First-principles data

With r2SCAN+rVV10, we obtain for Lu2PoS2 [Immm] a 5d orbital population per Lu atom (occupied states) of 1.9, a 4f orbital population per Lu atom (occupied states) of 14, a band center ε_4f − E_VBM of occupied Lu states of -4.85 eV, a 6p orbital population per Po atom (occupied states) of 4.6, a band center ε_6p − E_VBM of occupied Po states of -1.53 eV and a 3p orbital population per S atom (occupied states) of 4.7. With r2SCAN, we obtain for VNiPd4 [C2/m] a 3d orbital population per V atom (occupied states) of 3.7, a band center ε_3d − EF of occupied V states of -2.09 eV, a 3d orbital population per Ni atom (occupied states) of 8.7, a band center ε_3d − EF of occupied Ni states of -1.84 eV, a 4d orbital population per Pd atom (occupied states) of 9.3 and a band center ε_4d − EF of occupied Pd states of -3.19 eV. With r2SCAN, we obtain for ordered V2Ga0.5Al0.5 [Cmmm] a 3p orbital population per Al atom (occupied states) of 2.4 and a band center ε_3p − EF of occupied Al states of -2.84 eV. With r2SCAN, we obtain for ZrNbAl4 [F-43m] a 4d orbital population per Zr atom (occupied states) of 3.2, a band center ε_4d − EF of occupied Zr states of -2.24 eV, a 4d orbital population per Nb atom (occupied states) of 4.5, a band center ε_4d − EF of occupied Nb states of -2.05 eV, a 3p orbital population per Al atom (occupied states) of 2.3 and a band center ε_3p − EF of occupied Al states of -4.28 eV. With r2SCAN+rVV10, we obtain for Cs4CuAgAs2 [C2/m] a 5p orbital population per Cs atom (occupied states) of 5.9, a band center ε_5p − E_VBM of occupied Cs states of -9.92 eV, a 3d orbital population per Cu atom (occupied states) of 9.8, a band center ε_3d − E_VBM of occupied Cu states of -1.98 eV, a 4d orbital population per Ag atom (occupied states) of 9.8 and a band center ε_4d − E_VBM of occupied Ag states of -4.30 eV. With r2SCAN+U, we obtain for Ba8FeNb6O24 [C2/m] a 5p orbital population per Ba atom (occupied states) of 5.9, a band center ε_5p − E_VBM of occupied Ba states of -11.98 eV, a 3d orbital population per Fe atom (occupied states) of 6.1, a band center ε_3d − E_VBM of occupied Fe states of -3.61 eV, a 4d orbital population per Nb atom (occupied states) of 2.6 and a band center ε_4d − E_VBM of occupied Nb states of -4.90 eV. With r2SCAN+U, we obtain for FePuF6 [P-1] a 3d orbital population per Fe atom (occupied states) of 5.5, a band center ε_3d − E_VBM of occupied Fe states of -7.94 eV, a 6d orbital population per Pu atom (occupied states) of 0.8, a band center ε_6d − E_VBM of occupied Pu states of -5.86 eV, a 5f orbital population per Pu atom (occupied states) of 5.1 and a band center ε_5f − E_VBM of occupied Pu states of -0.55 eV. Calculations on MgNbRuRh [F-43m] with r2SCAN yield a 4d orbital population per Nb atom (occupied states) of 4.1, a band center ε_4d − EF of occupied Nb states of -3.31 eV, a 4d orbital population per Ru atom (occupied states) of 7.6, a band center ε_4d − EF of occupied Ru states of -2.66 eV, a 4d orbital population per Rh atom (occupied states) of 8.4 and a band center ε_4d − EF of occupied Rh states of -3.38 eV. Calculations on NbNi2B4 [Immm] with r2SCAN yield a 4d orbital population per Nb atom (occupied states) of 4.1, a band center ε_4d − EF of occupied Nb states of -4.60 eV, a 3d orbital population per Ni atom (occupied states) of 8.7, a band center ε_3d − EF of occupied Ni states of -2.81 eV, a 2p orbital population per B atom (occupied states) of 2.6 and a band center ε_2p − EF of occupied B states of -5.68 eV. With r2SCAN, we obtain for SrMgAu2In [I-4m2] a 5d orbital population per Au atom (occupied states) of 9.7, a band center ε_5d − EF of occupied Au states of -4.88 eV, a 5s orbital population per In atom (occupied states) of 1.6, a band center ε_5s − EF of occupied In states of -5.61 eV, a 5p orbital population per In atom (occupied states) of 2.8 and a band center ε_5p − EF of occupied In states of -2.87 eV. Calculations on SrCaBiCmO6 [P-1] with r2SCAN yield a 6s orbital population per Bi atom (occupied states) of 1.0, a band center ε_6s − E_VBM of occupied Bi states of -9.22 eV, a 6p orbital population per Bi atom (occupied states) of 1.1, a band center ε_6p − E_VBM of occupied Bi states of -4.63 eV, a Cm 6d electron count per atom (filled states) of 1.3 and an ε_6d − E_VBM (Cm, occupied states) of -3.18 eV. Calculations on CaBi2TiO6 [R3] with r2SCAN yield a 6s orbital population per Bi atom (occupied states) of 1.7, a band center ε_6s − E_VBM of occupied Bi states of -8.28 eV, a 6p orbital population per Bi atom (occupied states) of 1.4, a band center ε_6p − E_VBM of occupied Bi states of -3.55 eV, a 3d orbital population per Ti atom (occupied states) of 2.0 and a band center ε_3d − E_VBM of occupied Ti states of -3.06 eV. With r2SCAN+U, we obtain for quadruple perovskite LaMn3Cr4O12 a 3d orbital population per Cr atom (occupied states) of 4.1, a band center ε_3d − E_VBM of occupied Cr states of -2.40 eV, a 2p orbital population per O atom (occupied states) of 5.0 and a band center ε_2p − E_VBM of occupied O states of -3.62 eV. With r2SCAN+rVV10, we obtain for HfCl3 [P63/mcm] a 5d orbital population per Hf atom (occupied states) of 2.4, a band center ε_5d − EF of occupied Hf states of -5.17 eV, a 3p orbital population per Cl atom (occupied states) of 5.3 and a band center ε_3p − EF of occupied Cl states of -6.20 eV. With r2SCAN, we obtain for Mg12InGa3 [P4/mmm] a 4p orbital population per Ga atom (occupied states) of 3.5 and a band center ε_4p − EF of occupied Ga states of -2.43 eV. With r2SCAN+rVV10, we obtain for BaLaMnSe4 [Cmcm] a 5p orbital population per Ba atom (occupied states) of 6.0, a band center ε_5p − EF of occupied Ba states of -12.74 eV, a 5d orbital population per La atom (occupied states) of 1.7, a 4f orbital population per La atom (occupied states) of 0.2, a band center ε_4f − EF of occupied La states of -1.65 eV and a 3d orbital population per Mn atom (occupied states) of 5.3. Calculations on TiCoZn2 [Pmmn] with r2SCAN yield a 3d orbital population per Ti atom (occupied states) of 3.2, a band center ε_3d − EF of occupied Ti states of -1.84 eV, a 3d orbital population per Co atom (occupied states) of 8.0, a band center ε_3d − EF of occupied Co states of -2.02 eV, a 3d orbital population per Zn atom (occupied states) of 9.9 and a band center ε_3d − EF of occupied Zn states of -7.54 eV. Calculations on PdRhIrS4 [Imma] with r2SCAN yield a 4d orbital population per Pd atom (occupied states) of 9.0, a band center ε_4d − EF of occupied Pd states of -2.83 eV, a 4d orbital population per Rh atom (occupied states) of 7.9, a band center ε_4d − EF of occupied Rh states of -2.87 eV, a 5d orbital population per Ir atom (occupied states) of 7.5 and a band center ε_5d − EF of occupied Ir states of -3.23 eV. With r2SCAN, we obtain for NiRh5Pt6 [Immm] a 3d orbital population per Ni atom (occupied states) of 8.7, a band center ε_3d − EF of occupied Ni states of -2.11 eV, a 4d orbital population per Rh atom (occupied states) of 8.2, a band center ε_4d − EF of occupied Rh states of -2.79 eV, a 5d orbital population per Pt atom (occupied states) of 8.9 and a band center ε_5d − EF of occupied Pt states of -3.80 eV. Calculations on Rb2AgFeCl6 [Fm-3m] with r2SCAN+U+rVV10 yield a 4p orbital population per Rb atom (occupied states) of 6.0, a band center ε_4p − E_VBM of occupied Rb states of -9.87 eV, a 4d orbital population per Ag atom (occupied states) of 9.8, a band center ε_4d − E_VBM of occupied Ag states of -2.48 eV, a 3d orbital population per Fe atom (occupied states) of 5.8 and a band center ε_3d − E_VBM of occupied Fe states of -6.64 eV. Calculations on In4As3Se [I-42m] with r2SCAN+rVV10 yield a 5s orbital population per In atom (occupied states) of 1.1, a band center ε_5s − EF of occupied In states of -6.91 eV, a 5p orbital population per In atom (occupied states) of 1.6, a 4s orbital population per As atom (occupied states) of 1.5, a band center ε_4s − EF of occupied As states of -12.01 eV and a 4p orbital population per As atom (occupied states) of 3.7. With r2SCAN, we obtain for Mn6Ge2CN [P-4m2] a 2p orbital population per C atom (occupied states) of 3.7, a band center ε_2p − EF of occupied C states of -4.61 eV, a 2p orbital population per N atom (occupied states) of 4.4 and a band center ε_2p − EF of occupied N states of -6.12 eV. With r2SCAN, we obtain for Gd2FeCo2 [Immm] a 3d orbital population per Co atom (occupied states) of 7.8 and a band center ε_3d − EF of occupied Co states of -2.13 eV. Calculations on C10H22Cl6Ga2Se2 [P-1] with r2SCAN+rVV10 yield a 4s orbital population per Ga atom (occupied states) of 0.9, a band center ε_4s − E_VBM of occupied Ga states of -7.33 eV, a 4p orbital population per Ga atom (occupied states) of 1.5, a 2p orbital population per C atom (occupied states) of 3.3, a 1s orbital population per H atom (occupied states) of 0.7 and a band center ε_1s − E_VBM of occupied H states of -3.96 eV.